Computed values

Q: What does r²SCAN give for H at the Σ3 (111)[1-10] STGB in bcc Mo (solute coverage of 1.45 nm⁻²) (remark: this method missed its lab check)?
A: The segregation energy from its most stable site in bulk Mo (negative if bound) (most stable site) is -0.94 eV.

Task: estimate the rev-vdW-DF2 result for B adlayer on the Ir(211) surface (1.09 nm² surface supercell) (remark: at best metastable in rev-vdW-DF2; lies above a mixture of thinner and denser layers in rev-vdW-DF2).
Answer: mean formation energy per adsorbate (7.3 per nm², against BH3(g) and H2(g)) -1.60 eV

Task: estimate the r²SCAN result for interstitial H in anatase TiO2 in I41/amd (charge +1, Cs symmetry, local vibrational mode: the 2nd highest of 2, a bend or wag of H across its bond to O) (remark: may lie within the host's longitudinal optical band).
Answer: share of the mode's kinetic energy (on the defect's H) 0.82, share of the mode's kinetic energy (on an O 0.98 Å from the defect's H) 0.05 and angle of the motion from the c axis (for the defect's H) 89 degrees

Task: estimate the r²SCAN result for a Cl_i center in TaC in Fm-3m (Cl kicks out one C and occupies its site, Cl2 partial pressure of 1 bar, neglecting compound formation) (remark: not checked against measurements; the small cell strains the interstitial, raising its energy).
Answer: log10 of the solubility in Cl atoms per host atom (100 °C) -114.0, log10 of the solubility in Cl atoms per host atom (400 °C) -65.0 and log10 of the solubility in Cl atoms per host atom (800 °C) -42.2